Computed values

[OFR2] H₂P₂ZrO₆ (space group #164) (remark: doubtful: it includes the strain energy of another functional's geometry): formation energy from the elements = -2.12 eV atom⁻¹